At the HSE06 level, a missing arsenic atom near the interface of In0.5Al0.5As coherently grown on In0.5Ga0.5As(001) (6.6 Å into In0.5Ga0.5As from interface no. 1, site having 2 Ga and 2 In atoms as bonding partners) (remark: one site in one model) shows an integrated spin density in charge state +2 of 1 Bohr magnetons, a shortest In-In distance across the vacancy in charge state +2 of 3.88 Å and a largest Hirshfeld-projected spin on any one atom, an In atom, charge state +2 of 0.24 Bohr magnetons.
At the HSE06 level, B on Si's site with added H near the interface of SiO2 on Si0.75Ge0.25(001) strained to Si (in the Si0.75Ge0.25, 3.5 Å away from interface 1) (remark: one site in one model; its depth differs with its charge) shows an integrated spin density in charge state -2 of 0.00 Bohr magnetons.
At the HSE06 level, O on C's site with added H near the interface of nitrided SiO2 on the polar faces of 4H-SiC (6.8 Å into the 4H-SiC from interface 1, the Si face, (0001), of 4H-SiC against nitrided SiO2) (remark: one site in one model; the passivant doesn't stay bonded at the defect) shows an integrated spin density in charge state +3 of 0.00 Bohr magnetons.
According to HSE06, a Ga dangling bond (backed by three N) with Si in place of the Ga near the interface of SiO2 on the polar faces of Al0.25Ga0.75N (0.5 Å into the Al0.25Ga0.75N from interface 1, the metal face, (0001), of Al0.25Ga0.75N against SiO2) (remark: one site in one model) has an integrated spin density in charge state -1 of 1 Bohr magnetons, a nearest-neighbour distance of the Si atom (Si–N), q = -1 of 1.885 Å, an IAO charge of the Si atom, charge state -1 of 0.73 e and a largest Hirshfeld-projected spin on any one atom, an Ga atom, charge state -1 of 0.53 Bohr magnetons.
At the HSE06 level, a Ga vacancy with added 2 H near the interface of Al2SiO5 on GaN(0001) (3.5 Å into the GaN from interface 1, the Ga face, (0001), of GaN against Al2SiO5) (remark: one site in one model) shows an integrated spin density in charge state +5 of 0.00 Bohr magnetons.
According to HSE06, Ta substituting for W in an isolated 2H-WS2 monolayer biaxially compressed by 2% (remark: such sites, shapes and spins missed their lab check) has a μ_spin, net, at charge 0 of 1 Bohr magnetons, a minimum Ta–S distance for defect charge 0 of 2.41 Å, a Bader charge of Ta for the defect in charge state 0 of 1.83 e, a μ_spin, net, at charge -1 of 0.0 Bohr magnetons, a minimum Ta–S distance for defect charge -1 of 2.42 Å and a Bader charge of Ta for the defect in charge state -1 of 1.81 e.
According to HSE06, interstitial H near the interface of amorphous HfO2 on amorphous In2O3 (4.9 Å into the amorphous In2O3 from interface 1, bonded to 1 O at charge +1, bonded to 1 In at charge -1) (remark: one site in one model) has an integrated spin density in charge state +1 of 0.00 Bohr magnetons, a nearest-neighbour distance of the H atom (H–O), q = +1 of 0.974 Å and an IAO charge of the H atom, charge state +1 of 0.39 e.
At the HSE06 level, interstitial O in the near-interface region of the Al2O3/Ga-terminated GaAs(001) system (2.4 Å into the GaAs from interface 2, the lower cation-terminated (001) face of GaAs against Al2O3, bonded to 1 As + 1 Ga at charge 0, bonded to 4 Ga at charge -2) (remark: one site in one model; its depth differs with its charge) shows an integrated spin density in charge state -2 of 0.00 Bohr magnetons, a nearest-neighbour distance of the O atom (O–Ga), q = -2 of 1.992 Å and an IAO charge of the O atom, charge state -2 of -0.80 e.
According to HSE06, O interstitial near the o-HfO2(100)/a-SiO2 interface (0.1 Å into the orthorhombic HfO2 from interface 1, bonded to 1 Hf + 1 O at charge +1, bonded to 1 Hf + 1 Si at charge -2) (remark: one site in one model) has an integrated spin density in charge state +1 of 1 Bohr magnetons, a nearest-neighbor distance of the O atom, to O, charge state +1 of 1.308 Å, an IAO charge of the O atom, charge state +1 of -0.09 e and a largest Hirshfeld-projected spin on any one atom, an O atom, charge state +1 of 0.63 Bohr magnetons.
At the HSE06 level, a near-interface V_Ga for SiO2 on polar-face GaN (GaN (0001) Ga-face against SiO2, interface 1, 0.6 Å into GaN, site bonded to 3 N + 1 O) (remark: one site in one model) shows an integrated spin density in charge state -1 of 2 Bohr magnetons, a shortest O-N distance across the vacancy in charge state -1 of 2.75 Å and a largest Hirshfeld-projected spin on any one atom, an N atom, charge state -1 of 0.76 Bohr magnetons.
According to HSE06+D3(BJ), an O dangling bond (backed by one Si) with added H near the interface of amorphous SiO2 on monolayer MoS2 (2.4 Å deep in a-SiO2, measured from interface 2) (remark: one site in one model) has an integrated spin density in charge state 0 of 0.00 Bohr magnetons.
According to HSE06, an N dangling bond (backed by two Si) with added F near the interface of Si3N4 on the polar faces of GaN (1.8 Å into the amorphous Si3N4 from interface 2, the N face, (000-1), of GaN against Si3N4) (remark: one site in one model) has an integrated spin density in charge state 0 of 0.00 Bohr magnetons, a nearest-neighbour distance of the F atom (F–N), q = 0 of 1.440 Å and an IAO charge of the F atom, charge state 0 of -0.22 e.
According to HSE06, O interstitial near the o-Hf0.5Zr0.5O2(100)/a-SiO2 interface (0.1 Å into the orthorhombic Hf0.5Zr0.5O2 from interface 1, bonded to 2 Hf + 1 Zr at charge +1, bonded to 1 Hf + 1 Si + 1 Zr at charge -2) (remark: one site in one model; the defect moves or rebonds away from this site) has an integrated spin density in charge state -2 of 0.00 Bohr magnetons, a nearest-neighbour distance of the O atom (O–Si), q = -2 of 1.631 Å and an IAO charge of the O atom, charge state -2 of -0.83 e.
At the HSE06 level, interstitial Si atom in the vicinity of the SiO2/Si3N4 interface (2.4 Å inside amorphous Si3N4 from interface 1, 2×N + 1×O + 1×Si bonding in charge state +2, 2×N + 1×Si in charge state -2) (remark: one site in one model; the defect moves or rebonds away from this site) shows an integrated spin density in charge state 0 of 0.00 Bohr magnetons, a nearest-neighbour distance of the Si atom (Si–N), q = 0 of 1.741 Å and an IAO charge of the Si atom, charge state 0 of 1.02 e.
At the HSE06 level, a Si dangling bond with three N back-bonds plus an added H atom near the interface between Si3N4 and the polar faces of Al0.25Ga0.75N (Si3N4/Al0.25Ga0.75N interface #2 (N-polar, (000-1)), 1.0 Å on the amorphous Si3N4 side) (remark: one site in one model) shows an integrated spin density in charge state 0 of 0.00 Bohr magnetons.
According to HSE06, N on Si's site with added H near the interface of Si4O5N2 on Si(001) (7.3 Å into the Si from interface 1) (remark: one site in one model) has an integrated spin density in charge state +1 of 1 Bohr magnetons and a largest Hirshfeld-projected spin on any one atom, an Si atom, charge state +1 of 0.43 Bohr magnetons.
At the HSE06 level, a vacant O site with NH introduced, near the interface of amorphous La2O3 on amorphous SiO2 (1.8 Å deep in a-La2O3, measured from interface 1) (remark: one site in one model; the passivant doesn't stay bonded at the defect) shows an integrated spin density in charge state +3 of 1 Bohr magnetons and a largest Hirshfeld-projected spin on any one atom, an N atom, charge state +3 of 0.57 Bohr magnetons.
According to HSE06, Ga_Al near the Al2O3/Al0.25Ga0.75N(0001) interface (interface 1 between Al0.25Ga0.75N (Ga face, (0001)) and amorphous Al2O3, 4.8 Å into the Al2O3, 4 O nearest neighbours) (remark: one site in one model) has an integrated spin density in charge state 0 of 0.00 Bohr magnetons, a nearest-neighbour distance of the Ga atom (Ga–O), q = 0 of 1.812 Å and an IAO charge of the Ga atom, charge state 0 of 1.19 e.
At the HSE06 level, an O vacancy near the interface of ZrO2/SiO2 on Si(001) (2.3 Å deep in a-SiO2 beyond interface no. 3 (second interface of SiO2 with ZrO2), site bound to 2 Si) (remark: one site in one model) shows an integrated spin density in charge state +1 of 1 Bohr magnetons, a shortest Si-Si distance across the vacancy in charge state +1 of 5.17 Å and a largest Hirshfeld-projected spin on any one atom, an Si atom, charge state +1 of 0.69 Bohr magnetons.
At the HSE06 level, a vacant Ge site near the boundary between GeO2 and a Ge(001) substrate (a-GeO2 side, 0.1 Å from interface 2, local coordination 1 Ge + 3 O) (remark: one site in one model; the carrier is trapped on other atoms nearby) shows an integrated spin density in charge state +1 of 1 Bohr magnetons, a shortest O-Ge distance across the vacancy in charge state +1 of 1.75 Å and a largest Hirshfeld-projected spin on any one atom, an Ge atom, charge state +1 of 0.38 Bohr magnetons.
At the HSE06 level, N on O's site near the interface of amorphous Al2O3 on amorphous InGaZnO4 (6.6 Å into the amorphous InGaZnO4 from interface 2, at a site bonded to 2 Ga + 1 In + 1 Zn) (remark: one site in one model) shows an integrated spin density in charge state +4 of 1 Bohr magnetons, a nearest-neighbour distance of the N atom (N–O), q = +4 of 1.334 Å, an IAO charge of the N atom, charge state +4 of -0.01 e and a largest Hirshfeld-projected spin on any one atom, an N atom, charge state +4 of 0.50 Bohr magnetons.
At the HSE06 level, a single Ni atom adsorbed on free-standing puckered GeS monolayer (remark: the same atoms are lower as another defect; such sites, shapes and spins missed their lab check) shows a μ_spin, net, at charge +1 of 1 Bohr magnetons, a minimum Ni–S distance for defect charge +1 of 2.24 Å, a height of the Ni atom above the outermost atomic plane (q = +1) of 0.95 Å, a Bader charge of Ni for the defect in charge state +1 of 0.37 e, a μ_spin, net, at charge 0 of 0.0 Bohr magnetons and a minimum Ni–S distance for defect charge 0 of 2.09 Å.
According to HSE06, an O vacancy with added SH near the interface of amorphous SiO2 on amorphous InGaZnO4 (0.8 Å into the amorphous InGaZnO4 from interface 1) (remark: one site in one model; the passivant doesn't stay bonded at the defect) has an integrated spin density in charge state +2 of 1 Bohr magnetons and a largest Hirshfeld-projected spin on any one atom, an S atom, charge state +2 of 0.57 Bohr magnetons.
According to r2SCAN, interstitial Sb in a-Si:H with 10 at.% H (charge state q = +1, arithmetic mean over cells) (remark: a learned potential made the glass) has a M_tot at the migration IS of 0.0 Bohr magnetons, a closest-atom distance from Sb at the starting site for migration of 2.54 Å and a host strain energy at the start of the migration path of 1.09 eV.